Computed values

A Ga atom (bonded to 4 O at 1.81 to 1.89 Å) in amorphous oxide of Ga and Zn in the atomic ratio 5:1 (quenched sample no. 4, free of defects) was studied in r2SCAN with semicore states (remark: such values missed their lab check; a learned potential made the glass), where its gallium-71 quadrupolar coupling C_Q equals -19.5 MHz.
A Ga atom (bonded to 4 O; 3.99 Å from the defect) at an O vacancy holding one H (charge +1; as H on metal; the missing O was bonded to 1 In and 2 Ga; nearest metals Ga at 2.0 Å, In at 2.1 Å, Ga at 3.0 Å, Ga at 3.1 Å and Ga at 3.6 Å) in amorphous oxide of In and Ga in the atomic ratio 1:5 was studied in DFT (r2SCAN) (remark: such values missed their lab check; a learned potential made the glass), where its gallium-71 quadrupolar coupling C_Q equals 22.1 MHz and its asymmetry ηQ of the quadrupole coupling tensor equals 0.60.
A Ga atom (bonded to 4 O at 1.82 to 1.90 Å) (the highest in coupling of 4 such) in amorphous oxide of Ga and Zn in the atomic ratio 2:1 (quenched sample no. 7, free of defects) was studied in LAK on r2SCAN geometries (remark: such values missed their lab check; a learned potential made the glass), where its gallium-71 quadrupolar coupling C_Q equals 17.1 MHz.
A Ga atom (bonded to 5 O; 3.52 Å from the defect) at interstitial H (charge -1; as H on metal; nearest metals In at 1.8 Å, Ga at 1.9 Å, Ga at 2.6 Å, In at 2.7 Å and Ga at 3.2 Å) in amorphous In-Ga oxide (In:Ga = 1:2) was studied in HSE06 on r2SCAN geometries (remark: such values missed their lab check; a learned potential made the glass; usually not the lowest form at this charge), where its gallium-71 quadrupolar coupling C_Q equals -11.1 MHz.
A Ga atom (bonded to 4 O at 1.84 to 1.86 Å) (the higher in coupling of 2 such) in glassy Ga₂O₃ (quenched sample no. 7, free of defects) was studied in r2SCAN with semicore states (remark: such values missed their lab check; a learned potential made the glass), where its gallium-71 quadrupolar coupling C_Q equals 12.2 MHz.
Within LAK on r2SCAN geometries, a Ga atom (bonded to 5 O; 3.80 Å from the defect) at an O vacancy (charge 0; the missing O was bonded to 1 In and 3 Ga; nearest metals Ga at 1.5 Å, Ga at 2.0 Å, Ga at 2.4 Å, In at 2.5 Å and Ga at 3.2 Å) in amorphous In-Ga-Zn oxide (In:Ga:Zn = 1:4:1) (remark: such values missed their lab check; a learned potential made the glass) is found to have a gallium-71 quadrupolar coupling C_Q of 28.6 MHz.
A Ga atom (bonded to 4 O; 3.85 Å from the defect) (the lower in coupling of 2 such) at an O vacancy (charge +2; the missing O was bonded to 1 Ga and 3 Zn; nearest metals Ga at 2.1 Å, Zn at 2.7 Å, Zn at 2.8 Å, Zn at 2.9 Å and Ga at 3.2 Å) in amorphous oxide of Ga and Zn in the atomic ratio 1:1 was studied in DFT (r2SCAN) (remark: such values missed their lab check; a learned potential made the glass; includes a lasting rearrangement of the glass), where its gallium-71 quadrupolar coupling C_Q equals -16.6 MHz and its asymmetry ηQ of the quadrupole coupling tensor equals 0.78.